Crystal  System  Method  Remark  Log10 of the equilibrium fractional coverage by the intact molecule, ignoring reactions (250 °C)
amorphous SiO2 surface bearing 4.1 OH groups per nm²  bis(ethylcyclopentadienyl)ruthenium adsorbed on a full inhibitor layer of acetic acid (bound by AcOH + OH* → C2H3O2* + H2O; 3.4 per nm²), 1.45 nm² slab cell, gas phase at 10 Pa  transition-state theory on rev-vdW-DF2//r2SCAN+rVV10  not checked against measurements; one patch of a glass that a learned potential made; the slab has a lower form; with estimated vibrations  -8.0